Computed values

the gas-phase reaction HfCl4 + Si(OSiH3)3 → HfCl3 + SiCl(OSiH3)3 (second reactant: a molecular model of an E′ centre, which is a threefold Si with an unpaired electron; surface modeled: silica) was studied in r2SCAN-D4//ωB97X-D3(BJ) (remark: not checked against measurements; the saddle lies below the separated products; another of the model's groups binds in the highest saddle, which may lie too low; strong spin-orbit coupling is left out), where its enthalpic barrier at 298 K from infinitely separated reactants along the doublet reaction path equals -20.3 kJ mol⁻¹.

the gas-phase silylation Ru(EtCp)(dmpd) + SiH4 → Ru(SiH3)(dmpd) + EtCpH (EtCpH: 1-ethylcyclopentadiene, dmpd: 2,4-dimethylpentadienyl) was studied in r2SCAN-D4//ωB97X-D3(BJ) (remark: not checked against measurements; the saddle lies below the separated products; part of the path wasn't followed, so the barrier may be higher), where its activation enthalpy at 298 K relative to the separated reactants on the singlet surface equals 116.0 kJ mol⁻¹.

Within ωB97M-V//ωB97X-D3(BJ), the gas-phase protolysis Mo(CH2CHCH2)Cp(CO)2 + HCl → Mo(CH2CHCH2)Cl(CO)2 + CpH (remark: this method missed its lab check on activation energies) is found to have an activation enthalpy at 298 K relative to the separated reactants on the singlet surface of 128.2 kJ mol⁻¹.

Within PBE0-D3(BJ), the gas-phase reaction Mo(NEtMe)4 → Mo(NHMe)(NEtMe)3 + C2H4 (remark: not checked against measurements) is found to have a one-step enthalpic barrier at 298 K of 272.2 kJ mol⁻¹ and a ΔS^‡ for one step at 298 K, 1 bar of 8 J/(mol K).

Within CCSD(T)//ωB97X-D3(BJ), gas-phase silyl group transfer between SiH2I2 and Si2H6 producing SiH3SiH2I and SiH3I (remark: not checked against measurements; its basis overbinds saddles with such heavy atoms, so the barrier is probably too low) is found to have an activation enthalpy at 298 K relative to the separated reactants on the singlet surface of 228.6 kJ mol⁻¹.

the gas-phase reaction Rh(MeCp)(C2H4)2 + H2 → RhH(C2H4)2 + MeCpH was studied in r2SCAN-D4//PBE0-D3(BJ) (remark: not checked against measurements; the saddle lies below the separated products; oxidative addition wasn't searched), where its one-step enthalpic barrier at 298 K, measured from the isolated reactants equals 146.7 kJ mol⁻¹.

Within RPBE//PBE0-D3(BJ), the gas-phase reaction Al(N(CH3)2)2(MeCp) → Al(cyclo[C(CH2)CHCHCHCH])(N(CH3)2) + HN(CH3)2 (remark: the same calculation in ωB97M-V missed its lab check on main-group barriers; the saddle lies below the separated products) is found to have an enthalpy barrier at 298 K for one step of 127.4 kJ mol⁻¹.

the gas-phase reaction BHI2 → BI + HI was studied in ωB97M(2)//PBE0-D3(BJ) (remark: the same calculation in ωB97M-V missed its lab check on main-group barriers; the saddle lies below the separated products), where its enthalpy barrier at 298 K for one step equals 338.5 kJ mol⁻¹.

the gas-phase reaction Mo(MeCp)(CO)2(NO) + Si(OH)(NH2)3 → Mo(OSi(NH2)3)(CO)2(NO) + MeCpH (second reactant: a molecular model of a silanol on nitride; surface modeled: silicon nitride; MeCpH: 1-methylcyclopentadiene) was studied in PBE0-D3(BJ)//ωB97X-D3(BJ) (remark: not checked against measurements; the saddle lies below the separated products; another of the model's groups binds in the highest saddle, which may lie too low; part of the path wasn't followed, so the barrier may be higher), where its activation enthalpy at 298 K relative to the separated reactants on the singlet surface equals 52.6 kJ mol⁻¹.

the gas-phase ligand exchange BCl3 + SiH3N(CH3)2 → BCl2N(CH3)2 + SiH3Cl was studied in PW6B95-D3(BJ)//ωB97X-D3(BJ) (remark: not checked against measurements), where its activation enthalpy at 298 K relative to the separated reactants on the singlet surface equals -27.2 kJ mol⁻¹.

the gas-phase reaction Zn(iPr)2 + NH3 → Zn(iPr)(NH2) + C3H8 was studied in PBE0-D3(BJ) (remark: not checked against measurements; the barrier from the reactants' complex may be much higher), where its one-step enthalpic barrier at 298 K, measured from the isolated reactants equals 97.5 kJ mol⁻¹ and its single-step activation entropy from isolated reactants at T = 298 K, p = 1 bar equals -150 J/(mol K).

the protolytic ligand substitution of Zn(C2H5)2(g) with (CH3)2NNH2(g) that produces Zn(CH3N(CH3)NH)(C2H5)(g) and releases C2H6(g) was studied in ωB97M-V//ωB97X-D3(BJ) (remark: this method missed its lab check on activation energies), where its activation enthalpy at 298 K relative to the separated reactants on the singlet surface equals 90.3 kJ mol⁻¹.

Within PBE0-D3(BJ)//ωB97X-D3(BJ), the vapor-phase conversion of Ru(CO)4 into RuH(OH)(CO)4 via H2O oxidative addition (remark: the same calculation in ωB97M-V missed its lab check on activation energies) is found to have an activation enthalpy at 298 K relative to the separated reactants on the singlet surface of 84.3 kJ mol⁻¹.

the gas-phase reaction TiCl4 + C6H5OH → Ti(OC6H5)Cl3 + HCl (second reactant: a molecular model of a phenolic hydroxyl; surface modeled: an oxidised carbon mask, or a resist) was studied in PW6B95-D3(BJ)//ωB97X-D3(BJ) (remark: not checked against measurements), where its activation enthalpy at 298 K relative to the separated reactants on the singlet surface equals 33.2 kJ mol⁻¹.

the gas-phase reaction CH3CHCCCH2 → CH3CCCCH + H2 was studied in ωB97M-V//PBE0-D3(BJ) (remark: this method missed its lab check on main-group barriers), where its enthalpy barrier at 298 K for one step equals 344.6 kJ mol⁻¹.

Within PBE0-D3(BJ)//ωB97X-D3(BJ), the gas-phase abstraction Ni(EtCp)2 + OH → Ni(cyclo[C(CHCH3)CHCHCHCH])(EtCp) + H2O (remark: the same calculation in ωB97M-V missed its lab check on activation energies) is found to have an enthalpic barrier at 298 K from infinitely separated reactants along the doublet reaction path of -34.3 kJ mol⁻¹.

the gas-phase reaction GaCl2(StBu) → GaCl2(SH) + Me2C=CH2 was studied in CCSD(T)//PBE0-D3(BJ) (remark: not checked against measurements), where its one-step enthalpic barrier at 298 K equals 213.8 kJ mol⁻¹.

Within r2SCAN-D4//ωB97X-D3(BJ), the gas-phase reaction Si(CH3)2(N(CH3)2)2 + Si(OH)(OSiH3)3 → Si(CH3)2(N(CH3)2)(OSi(OSiH3)3) + HN(CH3)2 (second reactant: a molecular model of a lone silanol; surface modeled: silica) (remark: not checked against measurements; part of the path wasn't followed, so the barrier may be higher) is found to have an activation enthalpy at 298 K relative to the separated reactants on the singlet surface of 17.3 kJ mol⁻¹.

the gas-phase reaction CoCp(CO) + Si(NH2)(OSiH3)3 → CoH(NHSi(OSiH3)3)Cp(CO) (second reactant: a molecular model of an amino group on oxide; surface modeled: silicon oxynitride) was studied in ωB97M-V//ωB97X-D3(BJ) (remark: not checked against measurements), where its enthalpy of activation at 298 K (triplet pathway, from separated reactants) equals 116.7 kJ mol⁻¹.

Within r2SCAN-D4//ωB97X-D3(BJ), the gas-phase ligand exchange IrCl(CO)3 + Zn(C2H5)2 → Ir(C2H5)(CO)3 + Zn(C2H5)Cl (remark: not checked against measurements) is found to have an activation enthalpy at 298 K relative to the separated reactants on the singlet surface of -26.1 kJ mol⁻¹.

Within PBE0-D3(BJ)//ωB97X-D3(BJ), the vapor-phase conversion of RhCl(CO)2 into Rh(C2H5)ClI(CO)2 via CH3CH2I oxidative addition (remark: the same calculation in ωB97M-V missed its lab check on activation energies; backside and radical paths weren't searched) is found to have an activation enthalpy at 298 K relative to the separated reactants on the singlet surface of 3.6 kJ mol⁻¹.

the gas-phase reaction Ru(hfac)2 + H2O → Ru(OH)(hfac) + Hhfac (hfac: hexafluoroacetylacetonato) was studied in ωB97M(2)//PBE0-D3(BJ) (remark: not checked against measurements; the saddle lies below the separated products; a lower saddle may have been missed; the barrier from the reactants' complex may be much higher), where its one-step enthalpic barrier at 298 K, measured from the isolated reactants equals 131.0 kJ mol⁻¹.

the gas-phase oxidative addition WCp2 + HCl → WHCp2Cl was studied in r2SCAN-D4//ωB97X-D3(BJ) (remark: the same calculation in ωB97M-V missed its lab check on activation energies; strong spin-orbit coupling is left out), where its activation enthalpy at 298 K relative to the separated reactants on the singlet surface equals 22.2 kJ mol⁻¹.

the gas-phase reaction Al(C2H5)2I → AlH(C2H5)I + C2H4 was studied in RPBE//PBE0-D3(BJ) (remark: the same calculation in ωB97M-V missed its lab check on main-group barriers), where its enthalpy barrier at 298 K for one step equals 122.4 kJ mol⁻¹.